DFT results

Calculations on Al2B3N3P2 in Cm (at 5 GPa) with LDA yield a CBM effective mass of 0.44 m_0.

Calculations on In5GaP6 in P3m1, no. 156 (under uniaxial strain of -1.5% in the [0001] direction) with PBEsol yield a CBM effective mass of 0.08 m_0.

With PBEsol, we obtain for θ-Al2O3 (under uniaxial strain of -2% in the [001] direction) a CBM effective mass of 0.37 m_0.

Calculations on Pb3HfTi2O9 in Cmmm, no. 65 with PBEsol yield a CBM effective mass of 0.71 m_0.

With PBE, we obtain for TaVO5 in Pm, no. 6 (remark: doubtful) a CBM effective mass of 1.33 m_0.

Calculations on CdZnS2 in R3m, no. 160 ([11-20], [1-100] shear strain component = +3.38%) with PBE (remark: doubtful: the differences between the cells may be largely numerical noise or rounding) yield a CBM effective mass of 0.14 m_0.

With PBEsol, we obtain for TiSiO4 in Cmmm, no. 65 (lattice fixed to that of SnSiO4) a CBM effective mass of 0.80 m_0.

With GLLB-SC, we obtain for MgHgS2 in R3m, no. 160 a CBM effective mass of 0.16 m_0.